Computed values

Cl8Li2SnTh [P-1]
functional: r²SCAN with spin–orbit coupling
spin splitting of the valence band: 0.00 meV
valence-band spin-splitting constant: 0.00 eV Å
spin splitting ΔCB: 0.00 meV
spin-splitting parameter α of the conduction band: 0.00 eV Å

C8H14N4O6P2 [P-1]
functional: r²SCAN with spin–orbit coupling
spin splitting of the valence band: 0.00 meV
valence-band spin-splitting constant: 0.00 eV Å
spin splitting ΔCB: 0.00 meV
spin-splitting parameter α of the conduction band: 0.00 eV Å

NbO5V [Pnma]
functional: r²SCAN with spin–orbit coupling
spin splitting of the valence band: 0.00 meV
valence-band spin-splitting constant: 0.00 eV Å
spin splitting ΔCB: 0.00 meV
spin-splitting parameter α of the conduction band: 0.00 eV Å

C17H18N2O2 [P-1]
functional: r²SCAN with spin–orbit coupling
spin splitting of the valence band: 0.00 meV
valence-band spin-splitting constant: 0.00 eV Å
spin splitting ΔCB: 0.00 meV
spin-splitting parameter α of the conduction band: 0.00 eV Å

Cu2S3Sr2 [C2/m]
functional: r²SCAN with spin–orbit coupling
spin splitting of the valence band: 0.00 meV
valence-band spin-splitting constant: 0.00 eV Å
spin splitting ΔCB: 0.00 meV
spin-splitting parameter α of the conduction band: 0.00 eV Å

IO4PbW [C2/m]
functional: r²SCAN with spin–orbit coupling
spin splitting of the valence band: 0.00 meV
valence-band spin-splitting constant: 0.00 eV Å
spin splitting ΔCB: 0.00 meV
spin-splitting parameter α of the conduction band: 0.00 eV Å

BaBr2O6 [C2/c]
functional: r²SCAN with spin–orbit coupling
spin splitting of the valence band: 0.00 meV
valence-band spin-splitting constant: 0.00 eV Å
spin splitting ΔCB: 0.00 meV
spin-splitting parameter α of the conduction band: 0.00 eV Å

Al2Br8InTl [R-3]
functional: r²SCAN with spin–orbit coupling
spin splitting of the valence band: 0.00 meV
valence-band spin-splitting constant: 0.00 eV Å
spin splitting ΔCB: 0.00 meV
spin-splitting parameter α of the conduction band: 0.00 eV Å

BK2NaO3 [C2]
functional: r²SCAN with spin–orbit coupling
spin splitting of the valence band: 0.00 meV
spin splitting ΔCB: 0.00 meV

KAgHgSe2 [C2/m]
functional: r²SCAN with spin–orbit coupling
spin splitting of the valence band: 0.00 meV
valence-band spin-splitting constant: 0.00 eV Å
spin splitting ΔCB: 0.00 meV
spin-splitting parameter α of the conduction band: 0.00 eV Å

Ba4CGaN5 [P21/c]
functional: r²SCAN with spin–orbit coupling
spin splitting of the valence band: 0.00 meV
valence-band spin-splitting constant: 0.00 eV Å
spin splitting ΔCB: 0.00 meV
spin-splitting parameter α of the conduction band: 0.00 eV Å

Ba2CaIn2P4 [C2/m]
functional: r²SCAN with spin–orbit coupling
spin splitting of the valence band: 0.00 meV
valence-band spin-splitting constant: 0.00 eV Å
spin splitting ΔCB: 0.00 meV
spin-splitting parameter α of the conduction band: 0.00 eV Å

Na2O6SiU [I41/acd]
functional: r²SCAN with spin–orbit coupling
spin splitting of the valence band: 0.00 meV
valence-band spin-splitting constant: 0.00 eV Å
spin splitting ΔCB: 0.00 meV
spin-splitting parameter α of the conduction band: 0.00 eV Å

ordered CdTe0.2Se0.8 [P3m1]
functional: r²SCAN with spin–orbit coupling
spin splitting of the valence band: 0.00 meV
spin splitting ΔCB: 0.00 meV

Na4O3Sn [Cc]
functional: r²SCAN with spin–orbit coupling
spin splitting of the valence band: 0.00 meV
valence-band spin-splitting constant: 0.07 eV Å
spin splitting ΔCB: 0.00 meV

C18H17N3O [P21]
functional: r²SCAN with spin–orbit coupling
spin splitting of the valence band: 0.00 meV
spin splitting ΔCB: 0.00 meV

Br4Cs2S [I4/mmm]
functional: r²SCAN with spin–orbit coupling
spin splitting of the valence band: 0.00 meV
valence-band spin-splitting constant: 0.00 eV Å
spin splitting ΔCB: 0.00 meV
spin-splitting parameter α of the conduction band: 0.00 eV Å

Ca2O4Si [P21/m]
functional: r²SCAN with spin–orbit coupling
spin splitting of the valence band: 0.00 meV
valence-band spin-splitting constant: 0.00 eV Å
spin splitting ΔCB: 0.00 meV
spin-splitting parameter α of the conduction band: 0.00 eV Å

BaPS4Tl [P21/m]
functional: r²SCAN with spin–orbit coupling
spin splitting of the valence band: 0.00 meV
valence-band spin-splitting constant: 0.00 eV Å
spin splitting ΔCB: 0.00 meV
spin-splitting parameter α of the conduction band: 0.00 eV Å

BOS [P1]
functional: r²SCAN with spin–orbit coupling
spin splitting of the valence band: 0.00 meV
spin splitting ΔCB: 0.00 meV

NH4(H2O2)F [Pnma]
functional: r²SCAN with spin–orbit coupling
spin splitting of the valence band: 0.00 meV
valence-band spin-splitting constant: 0.00 eV Å
spin splitting ΔCB: 0.00 meV
spin-splitting parameter α of the conduction band: 0.00 eV Å

K3InCl4 [Cmmm]
functional: r²SCAN with spin–orbit coupling
spin splitting of the valence band: 0.00 meV
valence-band spin-splitting constant: 0.00 eV Å
spin splitting ΔCB: 0.00 meV
spin-splitting parameter α of the conduction band: 0.00 eV Å

N4SnSr4 [P-1]
functional: r²SCAN with spin–orbit coupling
spin splitting of the valence band: 0.00 meV
valence-band spin-splitting constant: 0.00 eV Å
spin splitting ΔCB: 0.00 meV
spin-splitting parameter α of the conduction band: 0.00 eV Å

KLuO7P2 [P21/c]
functional: r²SCAN with spin–orbit coupling
spin splitting of the valence band: 0.00 meV
valence-band spin-splitting constant: 0.00 eV Å
spin splitting ΔCB: 0.00 meV
spin-splitting parameter α of the conduction band: 0.00 eV Å

BaCuLaS3 [Pnma]
functional: r²SCAN with spin–orbit coupling
spin splitting of the valence band: 0.00 meV
valence-band spin-splitting constant: 0.00 eV Å
spin splitting ΔCB: 0.00 meV
spin-splitting parameter α of the conduction band: 0.00 eV Å

C14H18N4O3 [P-1]
functional: r²SCAN with spin–orbit coupling
spin splitting of the valence band: 0.00 meV
valence-band spin-splitting constant: 0.00 eV Å
spin splitting ΔCB: 0.00 meV
spin-splitting parameter α of the conduction band: 0.00 eV Å

C15H14Br2O4 [P-1]
functional: r²SCAN with spin–orbit coupling
spin splitting of the valence band: 0.00 meV
valence-band spin-splitting constant: 0.00 eV Å
spin splitting ΔCB: 0.00 meV
spin-splitting parameter α of the conduction band: 0.00 eV Å

C16H10ClNO2 [P-1]
functional: r²SCAN with spin–orbit coupling
spin splitting of the valence band: 0.00 meV
valence-band spin-splitting constant: 0.00 eV Å
spin splitting ΔCB: 0.00 meV
spin-splitting parameter α of the conduction band: 0.00 eV Å

Ba3Ac2UAs6 [C2/m]
functional: r²SCAN with spin–orbit coupling
spin splitting of the valence band: 0.00 meV
valence-band spin-splitting constant: 0.00 eV Å
spin splitting ΔCB: 0.00 meV
spin-splitting parameter α of the conduction band: 0.00 eV Å

Ag3As2Fr3 [R-3m]
functional: r²SCAN with spin–orbit coupling
spin splitting of the valence band: 0.00 meV
valence-band spin-splitting constant: 0.00 eV Å
spin splitting ΔCB: 0.00 meV
spin-splitting parameter α of the conduction band: 0.00 eV Å

LiO8Sb3 [P21/c]
functional: r²SCAN with spin–orbit coupling
spin splitting of the valence band: 0.00 meV
valence-band spin-splitting constant: 0.00 eV Å
spin splitting ΔCB: 0.00 meV
spin-splitting parameter α of the conduction band: 0.00 eV Å

C15H19NO5 [P-1]
functional: r²SCAN with spin–orbit coupling
spin splitting of the valence band: 0.00 meV
valence-band spin-splitting constant: 0.00 eV Å
spin splitting ΔCB: 0.00 meV
spin-splitting parameter α of the conduction band: 0.00 eV Å